Simulation summary

According to PBEsol on HSE06 geometries, an yttrium dopant on an indium site in cubic indium(III) oxide (charge +1, spin 1/2, on the In site with 6 O at a mean 2.19 Å, about C2 symmetry, nucleus: In with 5 O at 2.10 to 2.20 Å, 2.53 Å from the atom with the most spin, mean of 2 alike) has an e²Qq/h of ¹¹⁵In of -116 MHz and a spin-up minus spin-down electron count in the atom's Voronoi cell of 0.000 electrons.